DFT results

We ran HSE06 on r²SCAN geometries on an O atom (bonded to 2 In and 2 Zn; 2.35 Å from the defect) at interstitial H (charge +1; as a hydroxyl; nearest metals In at 2.5 Å, In at 2.6 Å, In at 2.7 Å, Ga at 2.7 Å and Zn at 3.0 Å) in amorphous oxide with a metal composition of In:Ga:Zn = 5:1:6 (remark: such values missed their lab check; a learned potential made the glass) and found that its oxygen-17 quadrupolar coupling C_Q is 3.44 MHz. We ran HSE06 on r²SCAN geometries on an O atom (bonded to 2 In and 1 Ga; 2.98 Å from the defect) at an O vacancy holding one H (charge +1; as H on metal; the missing O was bonded to 3 In and 1 Zn; nearest metals In at 1.8 Å, Zn at 2.0 Å, In at 2.2 Å, Ga at 3.5 Å and Zn at 3.7 Å) in amorphous oxide with a metal composition of In:Ga:Zn = 2:1:2 (remark: such values missed their lab check; a learned potential made the glass; includes a lasting rearrangement of the glass) and found that its oxygen-17 quadrupolar coupling C_Q is 5.25 MHz. We ran r²SCAN on an O atom (bonded to 4 Zn; to 5 Zn without the defect; 2.88 Å from the defect) at an O vacancy holding one H (charge -1; as H on metal; the missing O was bonded to 4 Zn; nearest metals Zn at 1.7 Å, Zn at 1.8 Å, Zn at 2.3 Å, Zn at 3.2 Å and Zn at 3.4 Å) in amorphous In-Zn oxide (In:Zn = 1:2) (remark: such values missed their lab check; a learned potential made the glass; it may ionize in a larger cell; metals trap two of the electrons, and in HSE06 such forms are almost never as stable as charge +1; includes a lasting rearrangement of the glass) and found that its oxygen-17 quadrupolar coupling C_Q is 5.74 MHz and its quadrupolar asymmetry is 0.44. When an O atom (neighbours Zn at 1.99 Å (which has 4 O), In at 2.09 Å (4 O), In at 2.18 Å (5 O), In at 2.30 Å (5 O); 2.65 Å from the defect) at an O vacancy holding one H (charge +1; as H on metal; the missing O was bonded to 4 In; nearest metals In at 1.9 Å, In at 2.4 Å, In at 2.4 Å, In at 2.8 Å and Zn at 3.5 Å) in amorphous In-Zn oxide (In:Zn = 2:1) is calculated with HSE06 on r²SCAN geometries (remark: such values missed their lab check; a learned potential made the glass), the oxygen-17 quadrupolar coupling C_Q is -2.22 MHz and the quadrupolar asymmetry is 0.71. When an O atom (bonded to 1 Ga and 2 Zn at 1.80 to 1.91 Å) in amorphous In-Ga-Zn oxide (In:Ga:Zn = 2:3:1) (defect-free, quenched sample 4) is calculated with HSE06 on r²SCAN geometries (remark: such values missed their lab check; a learned potential made the glass), the oxygen-17 quadrupolar coupling C_Q is 4.90 MHz. We ran HSE06 on r²SCAN geometries on an O atom (bonded to 1 In, 1 Ga and 2 Zn; 2.85 Å from the defect) at interstitial H (charge +1; as a hydroxyl; nearest metals In at 2.4 Å, Zn at 2.5 Å, Zn at 2.6 Å, In at 2.6 Å and In at 2.6 Å) in amorphous oxide with a metal composition of In:Ga:Zn = 3:1:1 (remark: such values missed their lab check; a learned potential made the glass; the sign means little, as η is near 1) and found that its oxygen-17 quadrupolar coupling C_Q is 1.98 MHz. When an O atom (bonded to 3 Ga; 2.43 Å from the defect) at an O vacancy holding two H (charge 0; as two H on metals; the missing O was bonded to 2 Ga and 2 Zn; nearest metals Zn at 1.7 Å, Ga at 2.0 Å, Ga at 2.2 Å, Zn at 2.4 Å and Zn at 3.5 Å) in amorphous Ga-Zn oxide (Ga:Zn = 2:1) is calculated with HSE06 on r²SCAN geometries (remark: such values missed their lab check; a learned potential made the glass), the oxygen-17 quadrupolar coupling C_Q is 5.82 MHz. When an O atom (bonded to 2 In, 1 Ga and 1 Zn; to 1 In, 1 Ga and 1 Zn without the defect; 3.95 Å from the defect) at an O vacancy (charge +2; the missing O was bonded to 2 In and 1 Ga; nearest metals Ga at 2.3 Å, In at 2.5 Å, Zn at 2.6 Å, In at 2.9 Å and Zn at 3.2 Å) in amorphous InGaZnO4 (cooled at 3 K/ps) is calculated with r²SCAN (remark: such values missed their lab check; a learned potential made the glass; includes a lasting rearrangement of the glass), the oxygen-17 quadrupolar coupling C_Q is -2.15 MHz and the quadrupolar asymmetry is 0.78.